## ordered W0.5Mo0.5O3 (Pmma, no. 51), +3.6% shear strain between [100] and [001]
PBE results
nearest-neighbor distance averaged over all atoms: 1.822 angstrom
shortest W–X distance (X in the first shell): 1.760 angstrom
distance from tungsten to the furthest atom in its first coordination sphere: 1.913 angstrom

## Hf4Zr3Sn (Pmm2, no. 25), -1.5% uniaxial strain along [010]
PBEsol results
lattice constant a: 3.212 angstrom
cell parameter along the b axis: 9.916 angstrom
lattice parameter c: 5.433 angstrom
density: 10.62 g/cm³
nearest-neighbor distance averaged over all atoms: 3.056 angstrom
shortest Hf–X distance (X in the first shell): 3.026 angstrom